Calculated properties

crystal	case	theory	remark	result
clean TiN(100)	reaction SiMe2(C2H4CF3)(NMe2) → C7H15F3NSi* + H* (by C-H scission, on the surface's metal atoms; SiMe2(C2H4CF3)(NMe2) = (dimethylamino)dimethyl(3,3,3-trifluoropropyl)silane), 1.16 nm² cell	RPBE//r²SCAN+rVV10	not checked against measurements	final-state energy with products adsorbed, relative to reactants at infinite separation 1.55 eV
a-SiO2 slab with 4.1 surface OH per nm²	reaction O-[C3H9Si]* + LaCp3 → O-La(C5H5)2* + [C3H9Si]C5H5 (LaCp3 = tris(cyclopentadienyl)lanthanum) at a full inhibitor layer of (dimethylamino)trimethylsilane (bound by SiMe3(NMe2) + H* → SiC3H9* + C2H7N; 2.8 per nm²), 1.45 nm² cell	rev-vdW-DF2//r²SCAN+rVV10	not checked against measurements; one patch of a glass that a learned potential made; the slab has a lower form	final-state energy with products adsorbed, relative to reactants at infinite separation 0.93 eV; ΔE, separated reactants → separated products 0.59 eV
hydroxylated monoclinic HfO2(-111), with 2.3 terminal OH and 2.3 bridging OH per nm²	reaction [C4H9S]* + MoO2Cl2 → Cl* + [C4H9S]MoO2Cl at a full inhibitor layer of butanethiol (bound by BuSH + OH* → C4H9S* + H2O; 3.8 per nm²), 1.31 nm² cell	optB88-vdW//r²SCAN+rVV10	not checked against measurements; in the adsorbed product the ligand only bridges to the surface	final-state energy with products adsorbed, relative to reactants at infinite separation -1.19 eV
clean (111) surface of copper	reaction Co(CO)3(NO) → Co(CO)2(NO)* + CO* at a full inhibitor layer of aniline (bound by aniline → C6H6N* + ½ H2; 5.4 per nm²), less one molecule per cell,, 1.48 nm² cell	r²SCAN+rVV10	not checked against measurements	final-state energy with products adsorbed, relative to reactants at infinite separation 0.70 eV
W(110)-(2×1)-O (0.5 ML, threefold hollow sites)	reaction Hf(NMe2)4 → C8H23HfN4* + H* (by C-H scission, on the surface's metal atoms; Hf(NMe2)4 = tetrakis(dimethylamido)hafnium) at a full inhibitor layer of aniline (bound by aniline → C6H6N* + ½ H2; 3.5 per nm²), less one molecule per cell,, 1.70 nm² cell	optB88-vdW//r²SCAN+rVV10	not checked against measurements; a product has no bond to the surface, and might desorb	final-state energy with products adsorbed, relative to reactants at infinite separation -1.00 eV
wurtzite-phase ZnO(0001) hydroxylated to a coverage of 5.6 bridge-bonded OH per nm²	reaction O-H* + Ru(EtCp)2 → O-Ru(EtCp)* + EtCpH (Ru(EtCp)2 = bis(ethylcyclopentadienyl)ruthenium), 1.08 nm² cell	HSE06-D3(BJ)//r²SCAN+rVV10	not checked against measurements; the polar slab has an unscreened field	final-state energy with products adsorbed, relative to reactants at infinite separation 0.46 eV; ΔE, separated reactants → separated products 1.47 eV; reaction energy for desorption of the gaseous product 1.01 eV
amorphous MoO3 with 4.1 OH per nm² (a model of molybdenum's native oxide), carrying the product of O-H* + Ru(tmm)(CO)3 → O-Ru(CO)3(tmm·H)*	reaction Ru(CO)3(tmm·H)* + H2 → RuH(CO)3(tmm·H)* + H* (with that H on an atom that held the fragment), 1.46 nm² cell	rev-vdW-DF2//r²SCAN+rVV10	not checked against measurements; one patch of a glass that a learned potential made; the path was followed in a higher electronic state	final-state energy with products adsorbed, relative to reactants at infinite separation 0.86 eV
clean (0001) surface of ruthenium	reaction [C6H5N]H* + Ru(acac)3 → [C6H5N]Ru(acac)2* + Hacac (Ru(acac)3 = tris(acetylacetonato)ruthenium) at a full inhibitor layer of aniline (bound by aniline → C6H6N* + ½ H2; 1.9 per nm²), 1.57 nm² cell	optB88-vdW//r²SCAN+rVV10	not checked against measurements	final-state energy with products adsorbed, relative to reactants at infinite separation -0.90 eV; ΔE, separated reactants → separated products -0.77 eV